{"formula": "reaction Ta((CH3)3CNH)(NH2)* + H* → Ta(NH2)* + (CH3)3CNH2* on N-terminated ε-TaN(10-11)", "xc": "optB88-vdW//rev-vdW-DF2", "remark": "this method puts whole depositions too far uphill", "reaction energy (each species adsorbed separately) [eV]": 1.18}
{"formula": "clean AlN(11-20)", "case": "reaction AlCH3(g) → AlCH3* (adsorption of a growth species), 1.07 nm² cell", "xc": "r²SCAN+rVV10", "change in the cell's outward dipole (with the molecule adsorbed, from the slab before adsorption) [e Å]": 0.17}
{"formula": "amorphous oxide of In and Ga in the atomic ratio 3:1", "case": "O atom (bonded to 1 In and 2 Ga; to 2 In and 1 Ga without the defect; 2.46 Å from the defect) at an O vacancy holding one H (charge -1; as H on metal; the missing O was bonded to 2 In and 1 Ga; nearest metals In at 2.0 Å, In at 2.0 Å, In at 3.4 Å, In at 3.4 Å and In at 3.5 Å)", "xc": "LAK on r²SCAN geometries", "remark": "such values missed their lab check; a learned potential made the glass; metals trap two of the electrons, and in HSE06 such forms are almost never as stable as charge +1", "quadrupole coupling C_Q of ¹⁷O [MHz]": 5.15}
{"formula": "normal spinel magnesium aluminate", "case": "interstitial Cr (Cr_i)", "xc": "r²SCAN with HSE06 band edges", "remark": "a lower state may be missing; an unsure finite-size correction; such peaks were too low in GaN", "emission peak if radiative (hole capture at charge +2) [eV]": 1.97}